First-principles data

[HSE06 hybrid DFT] tetragonal ordered Cd0.5Zn0.5O in I-42d, neutral Zn-site vacancy, 32-atom cell: calculated occupied-unoccupied gap = 0.545 eV, total magnetization of the cell = 2 μ_B, maximum local spin moment = 0.416 μ_B